When ThRh₂As(201) surface in No. 62 is calculated with r2SCAN (remark: on (201), next to Rh), the kinetic barrier to dissociative adsorption of CH₄ gas with the r2SCAN meta-GGA is 0.69 eV, the kinetic barrier to dissociation of surface-bound CH₄ with the r2SCAN meta-GGA is 0.92 eV, the CH₄ dissociation TS energy (r2SCAN) is 0.69 eV and the dissociative chemisorption energy of CH₄ with fragments on neighbouring sites at the r²SCAN level is 0.23 eV.
When the (011) surface of LaTh2Ni in Pnma is calculated with r2SCAN (remark: on (011), next to La and Th), the kinetic barrier to dissociative adsorption of CH₄ gas with the r2SCAN meta-GGA is 0.66 eV, the kinetic barrier to dissociation of surface-bound CH₄ with the r2SCAN meta-GGA is 0.84 eV, the CH₄ dissociation TS energy (r2SCAN) is 0.66 eV and the dissociative chemisorption energy of CH₄ with fragments on neighbouring sites at the r²SCAN level is -0.72 eV.